When Al2B2N3Sb (Amm2, No. 38) (pressure: 8 GPa) is calculated with DFT-PBEsol, the a is 2.881 angstrom, the b-axis lattice constant is 7.483 angstrom, the lattice constant c is 9.572 angstrom, the calculated density is 3.852 g/cc, the ⟨dNN⟩ is 1.638 angstrom and the shortest B–neighbor distance in the first coordination shell is 1.430 angstrom. We ran DFT-PBE on VTaN2 (P-6, No. 174) (uniaxially strained by -1.5% along [1-100]) and found that its a is 5.035 angstrom, its lattice constant c is 5.653 angstrom, its calculated density is 10.32 g/cc, its ⟨dNN⟩ is 2.010 angstrom, its shortest V–neighbor distance in the first coordination shell is 1.916 angstrom and its longest V bond length in the first coordination shell is 2.094 angstrom. When SiNb2N3 (P-3m1, No. 164) is calculated with DFT-PBE, the a is 2.860 angstrom, the lattice constant c is 16.63 angstrom, the calculated density is 7.215 g/cc, the ⟨dNN⟩ is 2.072 angstrom, the shortest N–neighbor distance in the first coordination shell is 1.927 angstrom and the longest N bond length in the first coordination shell is 2.203 angstrom. When Si5C4Sn (R3m, No. 160) is calculated with rev-vdW-DF2, the a is 3.082 angstrom, the lattice constant c is 48.79 angstrom, the calculated density is 3.813 g/cc, the ⟨dNN⟩ is 1.918 angstrom, the shortest Sn–neighbor distance in the first coordination shell is 2.270 angstrom and the longest Sn bond length in the first coordination shell is 2.270 angstrom. We ran DFT-PBEsol on Cs (Im-3m, No. 229) (+1.5% isotropic strain within the (111) plane) and found that its a is 6.037 angstrom, its calculated density is 2.007 g/cc, its ⟨dNN⟩ is 5.126 angstrom, its shortest Cs–neighbor distance in the first coordination shell is 5.126 angstrom, its longest Cs bond length in the first coordination shell is 5.263 angstrom and its strain perpendicular to the (111) plane is -1.458 %. In experiments on unstrained Cs (bcc, Im-3m), a = 6.079 Å and the density is 1.873 g/cm³ (293.2 K). When B1 InN is calculated with DFT-PBEsol, the a is 4.650 angstrom, the calculated density is 8.509 g/cc and the ⟨dNN⟩ is 2.325 angstrom. As measured, InN (wurtzite, P63mc) has a density of 6810 kg/m³ (300 K). We ran DFT-PBEsol on a 2D form of Ge4P2BrCl (uniaxial strain of +1.5% in the sheet plane, transverse to the shortest primitive vector) and found that its a is 3.693 angstrom, its b-axis lattice constant is 4.495 angstrom, its ⟨dNN⟩ is 2.462 angstrom, its thickness between the outermost atoms is 8.300 angstrom, its shortest P–neighbor distance in the first coordination shell is 2.397 angstrom and its longest P bond length in the first coordination shell is 2.466 angstrom. We ran PBE+D3(BJ) on PtSeTe (P3m1, No. 156) and found that its a is 3.925 angstrom, its lattice constant c is 4.894 angstrom, its calculated density is 10.21 g/cc and its ⟨dNN⟩ is 2.610 angstrom. When Ga3In5Te3Se5 (Cm, No. 8) (uniaxially strained by -1% along [010]) is calculated with PBE+D3(BJ), the a is 34.02 angstrom, the b-axis lattice constant is 4.008 angstrom, the lattice constant c is 7.058 angstrom, the calculated density is 5.495 g/cc, the ⟨dNN⟩ is 2.612 angstrom and the shortest Te–neighbor distance in the first coordination shell is 2.663 angstrom. When TiCuBaO4 (I4mm, No. 107) (pressure: 2 GPa) is calculated with DFT-PBEsol, the a is 3.701 angstrom, the lattice constant c is 12.59 angstrom, the calculated density is 6.022 g/cc, the ⟨dNN⟩ is 2.029 angstrom, the shortest Ti–neighbor distance in the first coordination shell is 2.019 angstrom and the longest Ti bond length in the first coordination shell is 2.019 angstrom. When InAgSTe (R3m, No. 160) is calculated with DFT-PBEsol, the a is 3.961 angstrom, the lattice constant c is 19.93 angstrom, the calculated density is 7.036 g/cc and the ⟨dNN⟩ is 2.758 angstrom. When CuPt-type Ga2AsSb (Pm-type order, 50% pairs of dissimilar atoms) is calculated with DFT-PBE, the a is 4.236 angstrom, the lattice constant c is 20.75 angstrom, the calculated density is 5.191 g/cc and the ⟨dNN⟩ is 2.543 angstrom.